r2SCAN+rVV10 gives monoclinic PtTiF7 (space group C2/c) a net magnetic moment μ of 0.00 μB per atom.
r2SCAN+rVV10 gives monoclinic TiMnAuP (space group Cm) (remark: the magnetic order is undecided) a net magnetic moment μ of 0.54 μB per atom.
r2SCAN predicts that triclinic Sr4ON2 (space group P-1) has a net magnetic moment μ of 0.00 μB per atom.
r2SCAN0 gives rock-salt sodium fluoride a net magnetic moment μ of 0.00 μB per atom.
r2SCAN+rVV10 predicts that CuNbO3 (space group C2/m) has a net magnetic moment μ of 0.00 μB per atom.
r2SCAN+rVV10 gives tetragonal FeTa2Te6 (space group P4/mmm) (remark: the magnetic order is undecided) a net magnetic moment μ of 0.35 μB per atom.
r2SCAN gives Ti2Ni2In (space group P4/mbm) a net magnetic moment μ of 0.00 μB per atom.
r2SCAN+U predicts that trigonal ZnFe2Mo2O10 (space group P3m1) has a net magnetic moment μ of 0.00 μB per atom.
HSE06 gives Fe2O3 (space group C2/m) a net magnetic moment μ of 0.50 μB per atom. Experimentally, Fe2O3 (γ) has a saturation moment per atom of 0.46 μB (0 K).
r2SCAN gives monoclinic BaP3 (space group C2/m) a net magnetic moment μ of 0.00 μB per atom.
r2SCAN+rVV10 predicts that CdZnSn2Sb4 (space group P-42c) has a net magnetic moment μ of 0.00 μB per atom.
r2SCAN+U+rVV10 gives hexagonal MnGeTeO6 (space group P6_322) a net magnetic moment μ of 0.00 μB per atom.
r2SCAN gives trigonal YTi4N5 (space group P3) a net magnetic moment μ of 0.00 μB per atom.
r2SCAN+rVV10 gives Bi2Se5 (space group P-3) a net magnetic moment μ of 0.00 μB per atom.
r2SCAN+rVV10 predicts that triclinic BiGeS4 (space group P-1) has a net magnetic moment μ of 0.00 μB per atom.
r2SCAN gives monoclinic Ni2BeSi (space group P2_1) a net magnetic moment μ of 0.00 μB per atom.
r2SCAN predicts that monoclinic Ti8C3N4 (space group C2/m) has a net magnetic moment μ of 0.00 μB per atom.
optB88-vdW predicts that orthorhombic CrVTe4 (space group Pnma) has a net magnetic moment μ of 0.00 μB per atom.
r2SCAN gives orthorhombic La5Ni2As (space group Pna2_1) a net magnetic moment μ of 0.00 μB per atom.
r2SCAN+U+rVV10 predicts that monoclinic CoMoF7 (space group P2_1) has a net magnetic moment μ of 0.00 μB per atom.
r2SCAN+rVV10 gives monoclinic FeGeS2 (space group P2_1/m) a net magnetic moment μ of 0.00 μB per atom.
r2SCAN+rVV10 predicts that Sc2SnSe5 (space group P2/c) has a net magnetic moment μ of 0.00 μB per atom.
r2SCAN gives orthorhombic La3Mn2N5 (space group Immm) a net magnetic moment μ of 0.00 μB per atom.
r2SCAN+rVV10 predicts that monoclinic In2GeSe2 (space group P2_1/m) has a net magnetic moment μ of 0.00 μB per atom.